First-principles data

| Crystal | Symmetry | Case | Theory | Remark | Result |
|---|---|---|---|---|---|
| p(2×2) asymmetric-dimer reconstruction of clean Ge(100) | - | O atom (in C5MoO5; bonded to C; one of 5 alike) of reacted Mo(CO)6 (split into C5MoO5 (on Ge) and CO (on Ge)), 0.78 nm⁻² coverage | PBEsol ΔSCF on r2SCAN+rVV10 geometries | not checked against measurements; other products may be lower; less sure, as electrons probably drifted into a level that the hole pulls down | core-level O 1s binding-energy shift (relative to O bonded to C in gaseous hexacarbonylmolybdenum) -2.03 eV |
| indium gallium zinc oxide | P2/m | substitutional Co on the Ga site (Co_Ga), ordered cation arrangement, net magnetization 3 μB (q = +1), 4 μB (q = 0) | HISS | the spin is unsure; a lower electronic state was found; such barriers missed their lab check, and real ones can be far lower | classical barrier to electron trapping by the defect in charge state +1, from configuration-coordinate curves 0.96 eV; Marcus electron-capture barrier, q = +1 1.52 eV; height of the crossing point above the initial-state minimum in the configuration coordinate diagram, hole capture at q = 0 0.04 eV; Marcus barrier for hole capture in charge state 0 0.06 eV |
| amorphous SiO2 with 4.1 OH/nm² | - | reaction O-H* + RuCpEt(CO)2 → O-RuEt(CO)2* + CpH (RuCpEt(CO)2 = dicarbonyl(cyclopentadienyl)(ethyl)ruthenium) at a full inhibitor layer of (dimethylamino)trimethylsilane (bound by SiMe3(NMe2) + H* → SiC3H9* + C2H7N; 2.8 per nm²), less one molecule per cell,, 1.45 nm² periodic slab, gas held at 10 Pa | transition-state theory on ωB97M-V//r2SCAN+rVV10 | not checked against measurements; one patch of a glass that a learned potential made; the slab has a lower form; with estimated vibrations | k_B T² d ln k/dT for the reaction from the adsorbed state at 250 °C 1.89 eV; log10 of the surface reaction rate constant relative to the adsorbed state, k in s⁻¹, T = 250 °C -5.6; log k_b (base 10, backward reaction, s⁻¹) at 250 °C 7.2; E_a for desorption of the gaseous product (Arrhenius, 250 °C) 1.07 eV; log10 of the rate coefficient for desorption of the gaseous product in s⁻¹ at 250 °C 6.3; log10 of the reaction probability at 250 °C -18.2 |
| diamond cubic elemental silicon | - | O on a lattice site (O_Si), charge state -1, 1 unpaired electron, off-center O, resembling a vacancy-interstitial pair, phonon-carrier scattering neglected, defect concentration 1×10²⁰ cm⁻³ | HSE06 (partly with r2SCAN force constants) + T-matrix and Boltzmann transport | the same calculation in r2SCAN missed its lab check on dopants that give free carriers; leaves out scattering by the defect's spin or reorientation; from a small supercell, whose images affect the defect strongly | lattice thermal conductivity at 300 K with a boundary scattering length of 20 nm 11.9 W/(m K); lattice thermal conductivity at 300 K with a boundary scattering length of 100 nm 20.0 W/(m K); lattice thermal conductivity at 300 K with a boundary scattering length of 1000 nm 30.0 W/(m K) |
| CH3CCHC(CH3)O_ads on molybdenum (110) | - | - | rev-vdW-DF2 | - | q_ads (Bader) -1.60 e; ΔΦ_ads at an area of 1.12 nm² per adsorbate -0.63 eV; ω_max of the adsorbate (harmonic) 3023 cm⁻¹ |
| (110) 180° domain wall in tetragonal BaTiO3 | - | in-plane strain η_1 = η_2 = -2% (Voigt), polar axis along 3 | LDA on r2SCAN+rVV10 geometries | not checked against measurements; may not be converged with the cell's length | energy barrier for domain-wall motion by one step, per unit area 78.1 mJ/m² |
| a-Si3N4 with 4.3 NH2/nm² and 4.3 NH/nm² | - | HfCl4 adsorbed on a full inhibitor layer of methanesulfonic acid (bound by MeSO3H + NH2* → CH3SO3* + NH3; 3.4 per nm²), in-plane cell area 1.16 nm² | transition-state theory on r2SCAN+rVV10 | not checked against measurements; one patch of a glass that a learned potential made; the slab has a lower form; with estimated vibrations | Arrhenius desorption activation energy of the intact molecule at 250 °C 1.44 eV; log10 of the frequency factor for molecular desorption in s⁻¹ at 250 °C 17.7; log10 of the molecular desorption rate constant in s⁻¹ at 150 °C 0.6; log10 of the molecular desorption rate constant in s⁻¹ at 250 °C 3.9; log10 of the molecular desorption rate constant in s⁻¹ at 350 °C 6.1 |
| Ta substituting for Ru at the Σ3 (112)[1-10] symmetric tilt grain boundary in RuAl with the CsCl structure | - | ground-state solute position, one solute per 0.87 nm² of boundary | DFT-r2SCAN | the host has moments that may be an artifact | shortest Ta–Ru interatomic distance involving the solute 2.45 angstrom; shortest Ta–Al interatomic distance involving the solute 2.67 angstrom; atoms-in-molecules (AIM) charge of the Ta solute atom 0.85 e; Ta solute Voronoi volume 14.7 Å^3 |
| NCO neutral loss (TeH(NCO)⁻ → TeH⁻, gas phase) | - | - | ωB97M-V//ωB97X-D3(BJ) | not checked against measurements | 0 K dissociation energy 2.01 eV |
| the gas-phase dissociative electron attachment e⁻ + Mo(MeCp)(CO)(NO) → Mo(MeCp)(NO)⁻ + CO | - | - | PBE0-D3(BJ)//ωB97X-D3(BJ) | not checked against measurements; the double hybrid and the other functionals disagree | minimum energy thermochemically required for the reaction at 0 K 0.97 eV |
| Sc-doped rocksalt GaN with 37.5% of the cation sites substituted | - | fully relaxed, single Ga30Sc18N48 SQS | r2SCAN+rVV10 | this method missed its lab check | ΔE relative to wurtzite 295.9 meV per formula unit |
| β-gallia | - | substitutional Sb on the Ga site (Sb_Ga), Ga(oct) site, charge state 0, directional average | HSE06 (partly with r2SCAN force constants) + T-matrix and Boltzmann transport | the same calculation in r2SCAN missed its lab check | lattice thermal conductivity (LTC) with 1 × 10^17 defects/cm^3 at T = 300 K 16.2 W/(m K); 300 K lattice thermal conductivity at a defect density of 1E18 cm-3 16.2 W/(m K); lattice thermal conductivity κ_l (300 K, 1e19 defects/cm³) 15.5 W/(m K); κ_ph (T = 300 K, N_def = 1 × 10²⁰ cm⁻³) 12.5 W/(m K); 300 K lattice thermal conductivity at a defect density of 1E21 cm-3 6.83 W/(m K) |
| elementary step CH3NCH2* → CH3NCH* + H* over the silicon-terminated (021) facet of C49-phase TiSi2 (axis convention a < c < b) | - | - | harmonic transition-state theory on r2SCAN+rVV10//rev-vdW-DF2 | the same calculation in rev-vdW-DF2 missed its lab check on barriers | log10 k_fwd (s⁻¹) at 200 °C 7.5; log10 k_fwd (s⁻¹) at 300 °C 8.5; log10 k_fwd (s⁻¹) at 400 °C 9.2; log10 of the reverse rate constant in s⁻¹ at 300 °C, per site at unit coverages 5.7; log10 of the reactive sticking coefficient at 300 °C 0.0 |
| perovskite-type BaSnO3 | - | (111)-oriented film under 0% biaxial strain, space group R-3c, pseudocubic axes with a ≤ b ≤ c, single domain, 0 K, constant strain | DFT (LDA) | not checked against measurements; its symmetry isn't settled | ΔD/(ε_0 ΔE) normal to the film between E = ±1 MV/cm 20.8; out-of-plane ΔP at 1 MV/cm 1.75 μC/cm²; capacitive energy density at 1 MV/cm (E ⊥ film plane) 0.87 J/cm³ |
| gas-phase reaction MoOF4 + cyclo[OSiH2OSiH2] → MoO(OSiH2OSiH2F)F3 | - | second reactant: a molecular model of a siloxane ring of two Si; surface modeled: silica | CCSD(T)//ωB97X-D3(BJ) | not checked against measurements; its basis overbinds saddles with such heavy atoms, so the barrier is probably too low | activation enthalpy ΔH‡ at 298 K for the singlet pathway from isolated reactants -41.5 kJ mol⁻¹ |
| clean (001) surface of monoclinic HfO2 | - | ordered monolayer of the alcohol C18H38O (R-OH → RO* + H*, R = octadecyl, H* on a surface anion), coverage 3.79 molecules nm⁻², 1 per surface cell | optB88-vdW on rev-vdW-DF2 geometries | this kind of calculation missed its lab check; such changes were mostly too negative | ΔΦ (vacuum level shift, no band bending) -1.36 eV |
| gaseous Al(O2CH)2 | - | name: bis(formato)aluminium | PBE0-D3(BJ)//ωB97X-D3(BJ) | not checked against measurements | IP_vert 7.73 eV; adiabatic ionization energy 6.19 eV; VEA 0.47 eV; electron affinity (adiabatic, anion rearranged) 1.48 eV; vertical electron detachment energy of the rearranged anion 3.15 eV |
| thiophene adsorbed on Co(0001), with a full layer of H in fcc hollows | - | coverage 1.19 per nm², reacted: C4H6S (with H2 from the surface, on Co) | vdW-DF2 | not checked against measurements; other products may be lower | adsorption energy of the reacted state relative to the gas-phase molecule (negative if exothermic) -0.63 eV |
| gaseous ZnC5H13NO in the saturated vapor over solid Zn4(dmae)4(Me)4 | - | P42/n phase, molecular solid, 2 formula units in each primitive cell | r2SCAN-D4//rev-vdW-DF2 | the same calculation in rev-vdW-DF2 missed its lab check on differences between like compounds; melting and decomposition are ignored; this method overstates metal-organics' vapor pressures, on average over tenfold | mole fraction x at the 1 Torr vapor-pressure temperature 0.057 |
| the gas-phase dissociative electron attachment e⁻ + SiO(OH)2 → SiO(OH) + OH⁻ | - | - | PBE0-D3(BJ)//ωB97X-D3(BJ) | not checked against measurements | minimum energy thermochemically required for the reaction at 0 K 3.63 eV |
| the reaction HCl* → Cl* + H* on Al-terminated θ-CuAl2(001) precovered with 9.6 Cl per nm² | - | 1.46 nm² cell | rev-vdW-DF2 | this method missed its lab check on clean surfaces' barriers; the surface itself rearranges; the layer has a lower arrangement that the search missed; may include a further rebuilding of the surface | reaction barrier measured from the adsorbed reactant 0.63 eV |
| gaseous SiPhF3 | - | name: trifluoro(phenyl)silane | ωB97M-V without VV10//ωB97X-D3(BJ) | - | molecular dipole moment 3.16 D |
| gas-phase ion-pair formation e⁻ + CuCp(NH3) → CuCp⁻ + NH3⁺ + e⁻ | - | - | r2SCAN-D4//ωB97X-D3(BJ) | not checked against measurements; a structure keeps a stray imaginary mode | minimum energy thermochemically required for the reaction at 0 K 10.54 eV |
| w-Ga0.75Sc0.25N:La with La at 4.17% of cation sites | - | fully relaxed, single Ga34Sc12La2N48 SQS | DFT-HSE06 | not checked against measurements | open-circuit longitudinal sound velocity along the c axis 7.12 km/s |